First-principles data

an O vacancy with added H near the interface of SiO2 on 4H-SiC(11-20), 0.6 Å into the amorphous SiO2 from interface 1 | TASK (remark: one site in one model; the passivant doesn't stay bonded at the defect; the same calculation in HSE06 missed its lab check) | E(+1/-1) − EV in terms of the 4H-SiC valence band edge: 1.04 eV